DFT results

PBEsol on r2SCAN geometries run on SiC [F-43m], coherent twin boundary on (111), a rotation twin, under 2% tensile biaxial strain in the plane finished: change in electron potential energy across the fault in the direction of the cation face = 0.140 eV